According to vdW-DF2, benzotriazole adsorbed on bare Cu(111) (coverage 1.14 per nm², intact) (remark: the same calculation in r2SCAN+rVV10 missed its lab check) has an adsorption energy (negative if bound) of -0.59 eV.
At the RPA+rSE@PBEsol//r2SCAN+rVV10 level, HCl on the (101) surface of α-cristobalite SiO2 carrying 4.9 Cl atoms per nm² (coverage 0.61 per nm², intact) (remark: not checked against measurements) shows an adsorption energy (negative if bound) of -0.17 eV.
According to rev-vdW-DF2, Co(iPr-amd)2 adsorbed on Co/Si-terminated CoSi(100) (iPr-amd: N,N'-diisopropylacetamidinate) (remark: this method missed its lab check; close to its periodic image, so may depend on the cell's size) has an adsorption energy (negative if bound) of -4.35 eV and a formation energy (against Co(s), CH4(g), NH3(g) and H2(g)) of 10.91 eV.
At the ωB97M-V//r2SCAN+rVV10 level, CH4 on clean monoclinic ZrO2(-111) (coverage 0.75 per nm², intact) shows an adsorption energy (negative if bound) of -0.30 eV.
According to ωB97M-V//r2SCAN+rVV10, BuOH adsorbed on β-Si3N4(0001) with 6.0 NH2 and 6.0 NH per nm² (coverage 0.67 per nm², intact) (remark: not checked against measurements) has an adsorption energy (negative if bound) of -0.71 eV.
According to CCSD(T)-corrected RPA+rSE//r2SCAN+rVV10, NH3 adsorbed on Si(100)-(2×1), with one Cl on each dimer atom (coverage 0.85 per nm², intact) (remark: not checked against measurements) has an adsorption energy (negative if bound) of -0.17 eV.
At the RPBE-D3//r2SCAN+rVV10 level, ZrCl4 on hydroxylated wz-ZnO(0001) with 5.6 nm⁻² bridging OH (coverage 0.92 per nm², intact) (remark: not checked against measurements; the slab has an unscreened polarization field; a bond of the surface opens) shows an adsorption energy (negative if bound) of -3.55 eV.
At the optB88-vdW//rev-vdW-DF2 level, SiI4 surface species on an MoSi2(112) slab (tetragonal, Si-terminated) (remark: the same calculation in rev-vdW-DF2 missed its lab check; an adsorbate has partly split; some starts fell apart, so it may be short-lived) shows an adsorption energy (negative if bound) of -2.17 eV and a formation energy (against HI(g), SiH4(g) and H2(g)) of -4.90 eV.
According to rev-vdW-DF2, O3 on clean TiN(100) (coverage 0.86 per nm², intact) (remark: the same calculation in r2SCAN+rVV10 missed its lab check; at best metastable, as a reacted form is lower in r2SCAN+rVV10) has an adsorption energy (negative if bound) of -4.36 eV.
At the RPBE//rev-vdW-DF2 level, MoO2(acac)2 adsorbed on Mo(110) (acac: acetylacetonate) (remark: the same calculation in rev-vdW-DF2 missed its lab check; some starts fell apart, so it may be short-lived) shows an adsorption energy (negative if bound) of -2.74 eV and a formation energy (against Mo(s), CH4(g), H2O(g) and H2(g)) of 9.52 eV.
At the ωB97M-V//r2SCAN+rVV10 level, HNEtMe adsorbed on amorphous HfO2 with 6.7 OH per nm² (coverage 0.84 per nm², intact) (remark: not checked against measurements; one small patch, and a learned potential made the glass) shows an adsorption energy (negative if bound) of -1.48 eV.
At the r2SCAN+rVV10 level, MoO2Cl2 on clean MgO(100) (coverage 0.71 per nm², intact) (remark: not checked against measurements; a bond of the surface opens) shows an adsorption energy (negative if bound) of -1.83 eV.
According to RPBE-D3//r2SCAN+rVV10, ZnEt2 adsorbed on amorphous Al2O3 with 7.2 OH per nm² (coverage 0.45 per nm², intact) (remark: not checked against measurements; one small patch, and a learned potential made the glass; the surface is metastable, as it has a lower form; at best metastable, as a reacted form is lower in r2SCAN+rVV10) has an adsorption energy (negative if bound) of -0.97 eV.
At the r2SCAN+rVV10 level, Hf(MeCp)2Me(OMe) adsorbed on Ru(0001), with a quarter layer of O in hcp hollows (2×2) (coverage 0.57 per nm², intact) (remark: not checked against measurements; at best metastable, as a reacted form is lower in r2SCAN+rVV10) shows an adsorption energy (negative if bound) of -1.99 eV.
According to RPBE//rev-vdW-DF2, H2O on the Si-terminated C49-TiSi2(021) surface (a < c < b) (remark: the same calculation in rev-vdW-DF2 missed its lab check) has an adsorption energy (negative if bound) of 0.00 eV.
According to vdW-DF2, Ti(OMe)4 adsorbed on bare Ir(111) (coverage 0.98 per nm², intact) (remark: the same calculation in r2SCAN+rVV10 missed its lab check; counts from the monomer, though the vapour can be largely dimers) has an adsorption energy (negative if bound) of -1.12 eV.
At the RPBE-D3//r2SCAN+rVV10 level, atomic O adsorbed on fluorinated anatase TiO2(101), with 5.2 terminal F and 5.2 bridging F per nm² (coverage 0.86 per nm²) (remark: not checked against measurements) shows an adsorption energy (negative if bound) of -1.46 eV and an adsorption energy (against half a free O2 molecule) of 1.43 eV.
According to r2SCAN+rVV10//rev-vdW-DF2, the C2H4–ScSi(010) adsorption system (scandium/silicon surface termination, Miller indices in the c < a < b setting) (remark: the same calculation in rev-vdW-DF2 missed its lab check) has an adsorption energy (negative if bound) of -1.02 eV and a formation energy (against CH4(g) and H2(g)) of 1.60 eV.
At the rev-vdW-DF2//r2SCAN+rVV10 level, W(CO)6 adsorbed on an isolated graphene sheet (coverage 0.77 per nm², intact) (remark: not checked against measurements) shows an adsorption energy (negative if bound) of -0.36 eV.
At the rev-vdW-DF2 level, IrCl3/IrSi(011), Si-terminated, axes b < a < c (remark: this method missed its lab check; a bond is so stretched that an adsorbate may be little more than its pieces; some starts fell apart, so it may be short-lived) shows an adsorption energy (negative if bound) of -4.75 eV and a formation energy (against Ir(s), HCl(g) and H2(g)) of -1.44 eV.
According to rev-vdW-DF2//r2SCAN+rVV10, Ru(EtCp)2 adsorbed on AlN(0001), with NH2 on three in four of the top Al atoms and NH3 on the rest (coverage 1.00 per nm², intact) (remark: not checked against measurements; the slab has an unscreened polarization field) has an adsorption energy (negative if bound) of -0.64 eV.
At the RPBE//rev-vdW-DF2 level, MoCl3 on Mo/N-terminated β-Mo2N(001) (remark: the same calculation in rev-vdW-DF2 missed its lab check; some starts fell apart, so it may be short-lived) shows an adsorption energy (negative if bound) of -3.41 eV and a formation energy (against Mo(s), HCl(g) and H2(g)) of -2.83 eV.
According to RPBE, methanol on clean Ti(0001) (coverage 0.84 per nm², intact) (remark: the same calculation in r2SCAN+rVV10 missed its lab check; the slab's magnetism is unchecked; at best metastable, as a reacted form is lower in r2SCAN+rVV10) has an adsorption energy (negative if bound) of -0.31 eV.
According to RPBE-D3//r2SCAN+rVV10, NMe3 adsorbed on a free monolayer of MoS2 (coverage 0.72 per nm², intact) (remark: not checked against measurements) has an adsorption energy (negative if bound) of -0.48 eV.
According to RPBE//rev-vdW-DF2, SiH3N(C(CH3)(NCH(CH3)2))(CH(CH3)2) adsorbed on Ni-terminated δ-Ni2Si(100) (axes b < a < c) (remark: the same calculation in rev-vdW-DF2 missed its lab check) has an adsorption energy (negative if bound) of -0.69 eV and a formation energy (against CH4(g), NH3(g), SiH4(g) and H2(g)) of 7.62 eV.
At the HSE06-D3//r2SCAN+rVV10 level, CH4 on clean In0.5Ga0.5As(110) (coverage 0.69 per nm², intact) (remark: the same calculation in r2SCAN+rVV10 missed its lab check; the alloy is an ordered stand-in) shows an adsorption energy (negative if bound) of -0.25 eV.
At the ωB97M-V//r2SCAN+rVV10 level, HF adsorbed on GaAs(100)-(2×2), ending in As-S pairs (coverage 0.78 per nm², intact) (remark: not checked against measurements) shows an adsorption energy (negative if bound) of -0.36 eV.
At the ωB97M-V//r2SCAN+rVV10 level, AlEt3 adsorbed on bare β-Ga2O3(010) (coverage 0.73 per nm², intact) (remark: not checked against measurements; partly dissociated, with a bond stretched by over 18%; counts from the monomer, though the vapour can be largely dimers; the surface is metastable, as it has a lower form; at best metastable, as a reacted form is lower in r2SCAN+rVV10) shows an adsorption energy (negative if bound) of -3.35 eV.
At the rev-vdW-DF2 level, chd adsorbed on Al-terminated Al3Ti(110) (chd: 1,3-cyclohexadiene) (remark: this method missed its lab check) shows an adsorption energy (negative if bound) of -0.79 eV and a formation energy (against CH4(g) and H2(g)) of 5.76 eV.
According to r2SCAN+rVV10, 1,3-dimethylimidazol-2-ylidene adsorbed on Si0.5Ge0.5(100)-(2×1), with one H on each dimer atom (coverage 0.82 per nm², intact) (remark: not checked against measurements; one random arrangement of the alloy; at best metastable, as a reacted form is lower in r2SCAN+rVV10; a bond of the surface opens) has an adsorption energy (negative if bound) of -0.74 eV.
At the optB88-vdW//rev-vdW-DF2 level, RuCl4 adsorption on Ru/Si-terminated CsCl-type RuSi(110) (remark: the same calculation in rev-vdW-DF2 missed its lab check) shows an adsorption energy (negative if bound) of -4.27 eV and a formation energy (against Ru(s), HCl(g) and H2(g)) of -2.63 eV.
According to rev-vdW-DF2, NO adsorbed on Al-terminated γ-TiAl(110) (remark: this method missed its lab check) has an adsorption energy (negative if bound) of -3.87 eV and a formation energy (against NH3(g), H2O(g) and H2(g)) of 0.35 eV.